Calculated properties

## non-crystalline Al2O3 with 7.2 surface OH groups per square nanometer, reaction Mo(CO)6 → Mo(CO)5* + CO at a full inhibitor layer of HCOOH (bound by HCOOH + OH* → CHO2* + H2O; 4.5 per nm²), less one molecule per cell,, 1.11 nm² surface unit cell
r²SCAN+rVV10 results
remark: one patch of a glass that a learned potential made; the slab has a lower form
q_Bader of the reacting O atom at the transition state: -1.52 e
q_Bader of the reacting Mo atom at the transition state: 1.39 e
q_Bader of the reacting C atom at the transition state: 1.22 e

## fluorine-terminated m-HfO2(-111) with a F surface density of 18.3 nm⁻², etch step *HfF5 + HCl(g) → *HfF5-Cl + H (on 1 F) (HCl splitting its H-Cl bond), surface unit cell of 1.31 nm²
r²SCAN+rVV10 results
remark: the surface is metastable, as it has a lower form
q_Bader(O, reacting atom) at the TS: -1.32 e
q_Bader(Hf, reacting atom) at the TS: 2.81 e
q_Bader(Cl, reacting atom) at the TS: -0.47 e
q_Bader(H, reacting atom) at the TS: 0.51 e

## non-crystalline TiO2 with 4.1 surface OH groups per square nanometer, reaction O-H* + MoOCl4 → O-MoOCl3* + HCl, 1.46 nm² surface unit cell
r²SCAN+rVV10 results
remark: one patch of a glass that a learned potential made
q_Bader of the reacting O atom at the transition state: -1.07 e
q_Bader of the reacting H atom at the transition state: 0.53 e
q_Bader of the reacting Mo atom at the transition state: 2.52 e
q_Bader of the reacting Cl atom at the transition state: -0.56 e

## amorphous SiO2 with 4.1 OH per nm², reaction Mo(CO)6 → Mo(CO)5* + CO at a full inhibitor layer of butyl(dimethylamino)dimethylsilane (bound by SiMe2(nBu)(NMe2) + H* → SiC6H15* + C2H7N; 2.1 per nm²), less one molecule per cell,, 1.45 nm² cell
r²SCAN+rVV10 results
remark: one patch of a glass that a learned potential made; the slab has a lower form
q_Bader of the reacting O atom at the transition state: -1.45 e
q_Bader of the reacting Mo atom at the transition state: 1.44 e
q_Bader of the reacting C atom at the transition state: 1.13 e

## clean Ru(0001) surface, reaction [C5H6O2]H* + Ru(EtCp)(dmpd) → [C5H6O2]Ru(EtCp)* + Hdmpd (Ru(EtCp)(dmpd) = (2,4-dimethylpentadienyl)(ethylcyclopentadienyl)ruthenium) at a full inhibitor layer of acetylacetone (enol) (bound by Hacac → C5H7O2* + ½ H2; 2.5 per nm²), less one molecule per cell,, 1.57 nm² surface unit cell
r²SCAN+rVV10 results
q_Bader of the reacting O atom at the transition state: -1.16 e
q_Bader of the reacting H atom at the transition state: 0.48 e
q_Bader of the reacting Ru atom at the transition state: 0.76 e
q_Bader of the reacting C atom at the transition state: -0.16 e